First-principles data

According to r²SCAN, Sm2HfS5 in Pnma has an effective mass of electrons along the crystallographic b axis of 0.49 m₀, an electron effective mass along [001] of 0.77 m₀ and an electron effective mass along the a axis of 0.80 m₀.
At the r²SCAN + SOC level, C16H21NOTi in P-1 shows a spin-splitting energy ΔE (VB) of 0.00 meV, a valence-band spin-splitting coefficient α of 0.00 eV Å, a conduction-band spin splitting of 0.00 meV and a CB spin-splitting coefficient α of 0.00 eV Å.
According to r²SCAN, Nb14AlSn in P4/mmm has a calculated bandgap energy of 0.00 eV.
According to r²SCAN, LaNi5Al7 in Imm2 has an interband ε_2 at 3 eV of 15 and an interband ε_2 at 5 eV of 11.